Calculated properties

[HSEsol] half-Heusler NiYSb: calculated least direct gap = 1.57 eV
[PBE0] 1T-vanadium diselenide (remark: without LO-TO splitting): top optical phonon = 342 cm⁻¹